DFT results

a free-standing (011) film of 16 cation layers cut from polar orthorhombic (Pca21) HfO2 (polar axis c, bare, faces named by its polarization as cut) was studied in r2SCAN+rVV10 (remark: not checked against measurements; the film left that phase as it relaxed, and what it became depends on the search; the phase may yet survive in DFT; a lower form may have been missed), where its spacing between cation layers 1 and 2 (counted from the polarization's positive face) equals 1.131 Å, its spacing between cation layers 2 and 3 (counted from the polarization's positive face) equals 2.490 Å, its spacing between cation layers 3 and 4 (counted from the polarization's positive face) equals 1.282 Å, its spacing between cation layers 4 and 5 (counted from the polarization's positive face) equals 2.368 Å, its spacing between cation layers 5 and 6 (counted from the polarization's positive face) equals 1.334 Å and its spacing between cation layers 6 and 7 (counted from the polarization's positive face) equals 2.332 Å.
RuH2(PF3)3* on CO-precovered Ru(0001), 5.7 CO nm⁻² (slab cell with a surface area of 1.59 nm²) was studied in RPBE//rev-vdW-DF2 (remark: the same calculation in rev-vdW-DF2 missed its lab check on clean surfaces; an adsorbed state may be short-lived), where its change in adsorption energy from the clean surface (positive if weaker) equals 1.18 eV.